Crystal & System & Functional & Remark & Result \\
\hline
amorphous InGaZnO_x (In/Ga/Zn molar ratio 3/1/1) & In atom (bonded to 5 O; 3.66 Å from the defect) at an O vacancy holding two H (charge 0; as two H on metals; the missing O was bonded to 3 In and 1 Zn; nearest metals In at 2.1 Å, In at 2.1 Å, Zn at 2.3 Å, In at 2.5 Å and Zn at 2.9 Å) & r2SCAN & such values missed their lab check, which had only other elements; a learned potential made the glass & C_Q(¹¹⁵In) 200 MHz; quadrupolar asymmetry parameter ηQ 0.49 \\
amorphous In2O3 & In atom (neighbours O at 2.04, 2.09, 2.12 and 2.12 Å; nearest metal In at 3.10 Å; 3.42 Å from the defect) at interstitial H (charge +1; as a hydroxyl; nearest metals In at 2.6 Å, In at 2.6 Å, In at 2.6 Å, In at 2.7 Å and In at 2.8 Å) & LAK on r2SCAN geometries & such values missed their lab check, which had only other elements; a learned potential made the glass & C_Q(¹¹⁵In) 218 MHz; quadrupolar asymmetry parameter ηQ 0.23 \\
amorphous InGaZnO_x (In/Ga/Zn molar ratio 2/1/3) & In atom (bonded to 5 O at 2.05 to 2.18 Å), pristine structure from quench run 7 & LAK on r2SCAN geometries & such values missed their lab check, which had only other elements; a learned potential made the glass & C_Q(¹¹⁵In) 157 MHz \\
amorphous In-Ga-Zn oxide (In:Ga:Zn = 10:1:1) & In atom (bonded to 5 O; to 6 O without the defect; 3.40 Å from the defect) at interstitial H (charge -1; as H on metal; nearest metals In at 1.8 Å, In at 2.6 Å, In at 2.9 Å, In at 3.0 Å and In at 3.1 Å) & LAK on r2SCAN geometries & such values missed their lab check, which had only other elements; a learned potential made the glass; the structure isn't a minimum in HSE06; usually not the lowest form at this charge & C_Q(¹¹⁵In) -196 MHz \\
amorphous indium gallium oxide with an atomic In:Ga ratio of 2:1 & In atom (bonded to 5 O; 3.55 Å from the defect) at an O vacancy holding one H (charge +1; as H on metal; the missing O was bonded to 2 In and 1 Ga; nearest metals In at 1.9 Å, Ga at 2.0 Å, In at 2.5 Å, In at 3.4 Å and In at 3.4 Å) & HSE06 on r2SCAN geometries & such values missed their lab check, which had only other elements; a learned potential made the glass & C_Q(¹¹⁵In) 353 MHz \\
amorphous In-Ga-Zn oxide (In:Ga:Zn = 2:3:1) & In atom (bonded to 5 O at 2.03 to 2.24 Å), defect-free, quenched sample 4 & r2SCAN with semicore states & such values missed their lab check, which had only other elements; a learned potential made the glass; the sign means little, as η is near 1 & C_Q(¹¹⁵In) -321 MHz \\
amorphous indium gallium oxide with an atomic In:Ga ratio of 3:1 & In atom (bonded to 6 O; 3.18 Å from the defect) at an O vacancy holding two H (charge +2; as one H on metal and a hydroxyl; the missing O was bonded to 3 In and 1 Ga; nearest metals Ga at 2.0 Å, In at 2.1 Å, In at 2.2 Å, In at 2.4 Å and In at 3.6 Å) & LAK on r2SCAN geometries & such values missed their lab check, which had only other elements; a learned potential made the glass & C_Q(¹¹⁵In) 152 MHz \\
amorphous InGaZnO_x (In/Ga/Zn molar ratio 5/1/6) & In atom (bonded to 6 O; 3.65 Å from the defect) at an O vacancy (charge 0; the missing O was bonded to 1 In and 2 Zn; nearest metals In at 1.3 Å, Zn at 1.7 Å, Zn at 2.7 Å, Zn at 2.8 Å and Zn at 3.2 Å) & r2SCAN & such values missed their lab check, which had only other elements; a learned potential made the glass; includes a lasting rearrangement of the glass & C_Q(¹¹⁵In) -137 MHz; quadrupolar asymmetry parameter ηQ 0.59 \\
amorphous In-Zn oxide (In:Zn = 5:1) & In atom (bonded to 5 O; 2.42 Å from the defect) at an O vacancy (charge +2; the missing O was bonded to 4 In; nearest metals In at 2.1 Å, In at 2.4 Å, In at 2.6 Å, In at 3.1 Å and In at 3.1 Å) & LAK on r2SCAN geometries & such values missed their lab check, which had only other elements; a learned potential made the glass & C_Q(¹¹⁵In) -165 MHz \\
amorphous InGaZnO4 generated with a cooling rate of 270 K/ps & In atom (bonded to 6 O; 3.58 Å from the defect) at an O vacancy with one H 3.0 Å away (charge -1; as H on metal; the missing O was bonded to 1 In, 1 Ga and 1 Zn; the metals nearest to the vacant site are Zn at 1.6 Å, In at 2.0 Å, Ga at 2.5 Å, Zn at 3.1 Å and Zn at 3.5 Å) & HSE06 on r2SCAN geometries & such values missed their lab check, which had only other elements; a learned potential made the glass; it may ionize in a larger cell; metals trap two of the electrons, and in HSE06 such forms are almost never as stable as charge +1; includes a lasting rearrangement of the glass & C_Q(¹¹⁵In) 327 MHz \\
amorphous indium gallium oxide with an atomic In:Ga ratio of 1:1 & In atom (bonded to 5 O and 1 H; to 5 O without the defect; 2.02 Å from the defect) at an O vacancy with one H 2.4 Å away (charge -1; as H on metal; the missing O was bonded to 1 In and 2 Ga; the metals nearest to the vacant site are Ga at 1.3 Å, In at 1.9 Å, Ga at 2.2 Å, Ga at 3.6 Å and In at 3.6 Å) & HSE06 on r2SCAN geometries & such values missed their lab check, which had only other elements; a learned potential made the glass; metals trap two of the electrons, and in HSE06 such forms are almost never as stable as charge +1 & C_Q(¹¹⁵In) 283 MHz \\
amorphous In-Ga-Zn oxide (In:Ga:Zn = 4:1:1) & In atom (bonded to 5 O; to 6 O without the defect; 2.29 Å from the defect) at an O vacancy (charge +2; the missing O was bonded to 3 In and 2 Zn; nearest metals In at 2.3 Å, Zn at 2.5 Å, In at 2.5 Å, Zn at 2.5 Å and In at 2.6 Å) & LAK on r2SCAN geometries & such values missed their lab check, which had only other elements; a learned potential made the glass; includes a lasting rearrangement of the glass & C_Q(¹¹⁵In) 185 MHz \\